Computed values

| Compound | Space group | Case | Functional | Result |
|---|---|---|---|---|
| Sn₂Si₃Ge₅ | Cm, No. 8 | under biaxial strain of -1.2% in the (100) plane | PBEsol | elastic strain energy 3.374 meV atom⁻¹; half-trace of the in-plane stress tensor (compression negative) -1.815 GPa |
| BN (boron nitride) | - | ultrathin sheet, +1.6% in-plane biaxial strain | PET-OMat-S+D3(BJ) (machine-learned potential) | elastic strain energy 14.65 meV atom⁻¹; average in-plane stress (tensile positive) 5.183 N/m |
| AlInGa6Sb8 | F-43m | +1% biaxial strain in the (110) plane | PBE | elastic strain energy 1.610 meV atom⁻¹; half-trace of the in-plane stress tensor (compression negative) 0.904 GPa |
| NaY2ScS4 | C2/m | +1.5% uniaxial strain along [010] | PBE | elastic strain energy 1.424 meV atom⁻¹; σ_uniaxial (tensile > 0) 1.519 GPa |